| Formula | Space group | Case | Functional | Result |
|---|---|---|---|---|
| PtGe2Si3As2 | P-1 | (011) slab | r2SCAN+rVV10 | E_surf 1.14 J/m2 |
| Cd4Te3Se | I-42m | - | r2SCANh | computed E_g^dir 1.56 eV; computed band gap in the presence of spin-orbit coupling 1.32 eV; D_calc 5.64 g/cm3; formation energy with respect to competing phases 7 meV/atom |
| Ba6Ti3Te2O18 | Cm | - | r2SCAN | volume per atom 13.8 Å3/atom |
| Co3Ni2Ir | Amm2 | - | r2SCAN | maximum on-site magnetic moment 2.07 Bohr magnetons; saturation magnetisation μ_0M_s 1.35 T; magnitude of the spin polarisation of the Fermi-level density of states 60 %; energy gain of the FM state over the most stable alternative spin configuration 128 meV per magnetic atom |
| RbLuO2 | R-3m | - | an estimate of Ce³⁺'s light (r2SCAN+U ΔSCF and a learned potential's force constants) | estimated Ce³⁺ Stokes shift 0.32 eV; estimated FWHM of each of the two Ce³⁺ emission bands at 300 K 246 meV |
| zinc tin phosphide (ZnSnP2) | P-3m1 | (0001) slab | r2SCAN+rVV10 | work function φ 5.99 eV |
| Mg3ZnBeTe5 | P21 | - | r2SCAN+rVV10 | D_calc 4.36 g/cm3; formation energy with respect to competing phases 24 meV/atom; atomization energy per atom 3.13 eV/atom |
| Gd3LuMgSi3O13 | P63 | - | HSE06 | volume per atom 12.0 Å3/atom |
| Ba2LaSc4In3O2 | I4/mmm | - | r2SCAN | volume per atom 25.3 Å3/atom |
| Ru3Ga | P63/mmc | - | r2SCAN | bulk modulus B 250 GPa |
| Nb5Te2Br8 | C2/m | - | r2SCAN+D4 | volume per atom 25.8 Å3/atom |
| Cu4NiAl3S8 | P-4 | - | r2SCAN | volume per atom 18.1 Å3/atom |